* Fe4TiSi3 in Im-3m: r2SCAN meta-GGA crystal density 6.90 g cm⁻³, signed distance to the hull of all other phases (positive above) 7 meV per atom, cohesion energy 5.08 eV/atom
* SnMnAg2Se4 in Pmn2_1: DFT (PBE) crystal density 5.32 g cm⁻³, signed distance to the hull of all other phases (positive above) 35 meV per atom, cohesion energy 3.12 eV/atom
* Ag2O5C in Imm2: r2SCAN meta-GGA crystal density 4.00 g cm⁻³, signed distance to the hull of all other phases (positive above) 209 meV per atom, cohesion energy 3.88 eV/atom
* AgKRb2H5 in I4/mcm: r2SCAN meta-GGA crystal density 2.98 g cm⁻³, signed distance to the hull of all other phases (positive above) 115 meV per atom, cohesion energy 1.94 eV/atom, density of states at the Fermi level 0.31 per eV per atom
* alpha-Al2O3, without spin polarization: r2SCAN meta-GGA crystal density 3.99 g cm⁻³, cohesion energy 6.45 eV/atom; vs measured: Al2O3 (R-3c): density = 3.9 g/cm³ (Dupont fibre); Al2O3 (hexagonal, R-3c): cohesive energy = 6.342 eV per atom (0 K)
* VBr2Cl in Fddd: r²SCAN+U crystal density 3.69 g cm⁻³, signed distance to the hull of all other phases (positive above) 4 meV per atom
* Y2ScH3Te3 in P-6m2: r²SCAN+rVV10 crystal density 6.09 g cm⁻³, signed distance to the hull of all other phases (positive above) 12 meV per atom, cohesion energy 4.31 eV/atom
* K2PdP2 in Cmcm: r2SCAN meta-GGA crystal density 3.10 g cm⁻³, cohesion energy 3.15 eV/atom; vs measured: density = 3.142 g/cm³ (K2PdAs2 type, X-ray)
* Ru4ScSi3 in Im-3m: r2SCAN meta-GGA crystal density 8.46 g cm⁻³, cohesion energy 6.15 eV/atom, density of states at the Fermi level 0.19 per eV per atom
* LiScRh2 in Fm-3m: DFT (PBE) crystal density 7.25 g cm⁻³, signed distance to the hull of all other phases (positive above) 17 meV per atom, cohesion energy 4.88 eV/atom, density of states at the Fermi level 0.40 per eV per atom
* CrMnTlTe2 in I-4m2: r2SCAN meta-GGA crystal density 6.64 g cm⁻³, cohesion energy 3.08 eV/atom
* SnCaN2 in Pna2_1: r2SCAN meta-GGA crystal density 4.70 g cm⁻³, signed distance to the hull of all other phases (positive above) 25 meV per atom, cohesion energy 4.31 eV/atom
* AlAsO4 in I4_1md: DFT (PBE) crystal density 4.91 g cm⁻³, signed distance to the hull of all other phases (positive above) 74 meV per atom, cohesion energy 5.05 eV/atom; vs measured: AlAsO4 (P3121): density = 3.25 g/cm³
* NaCrCl3 in Cc: r²SCAN+U crystal density 2.64 g cm⁻³, signed distance to the hull of all other phases (positive above) 30 meV per atom
* Co3Ni in I4/mmm: r2SCAN meta-GGA crystal density 9.14 g cm⁻³, signed distance to the hull of all other phases (positive above) 17 meV per atom, cohesion energy 4.71 eV/atom, density of states at the Fermi level 0.67 per eV per atom
* TiGd4O4Se4 in C2/m: DFT (PBE) crystal density 6.75 g cm⁻³, signed distance to the hull of all other phases (positive above) -14 meV per atom, cohesion energy 5.93 eV/atom
* LiMnNiSi in F-43m: r2SCAN meta-GGA crystal density 5.25 g cm⁻³, signed distance to the hull of all other phases (positive above) 86 meV per atom, cohesion energy 3.86 eV/atom, density of states at the Fermi level 0.24 per eV per atom
* LiOH·2H2O in P1: r²SCAN+D4 crystal density 1.47 g cm⁻³, signed distance to the hull of all other phases (positive above) 26 meV per atom
* GaPd in Pm-3m: r2SCAN meta-GGA crystal density 10.03 g cm⁻³, signed distance to the hull of all other phases (positive above) 96 meV per atom, cohesion energy 4.03 eV/atom, density of states at the Fermi level 0.32 per eV per atom
* CsAsF6 in R-3m: r2SCAN meta-GGA crystal density 3.81 g cm⁻³, signed distance to the hull of all other phases (positive above) -287 meV per atom, cohesion energy 3.77 eV/atom
* MoVLiO6 in Cm: r2SCAN meta-GGA crystal density 3.96 g cm⁻³, signed distance to the hull of all other phases (positive above) 11 meV per atom, cohesion energy 5.53 eV/atom
* BiPt2La2 in P4/mbm: r2SCAN meta-GGA crystal density 11.41 g cm⁻³, cohesion energy 5.49 eV/atom, density of states at the Fermi level 0.515 per eV per atom
* TaTiO4 in Pc: r²SCAN+U crystal density 7.18 g cm⁻³, signed distance to the hull of all other phases (positive above) -50 meV per atom
* CuYP2 in P4/nmm: r2SCAN meta-GGA crystal density 5.28 g cm⁻³, signed distance to the hull of all other phases (positive above) 29 meV per atom, cohesion energy 4.68 eV/atom, density of states at the Fermi level 0.22 per eV per atom